Ti8ZnSb2(110) surface (C2/m, no. 12), slab thickness = 7.8 Å | PET-MAD-S 1.6 (machine-learned potential) | surface energy 1.90 J/m2
ScPtGa(010) surface (Pnma, no. 62), slab thickness = 8.7 Å | HSE06 (remark: doubtful: it includes the strain energy of another functional's geometry) | surface energy 1.67 J/m2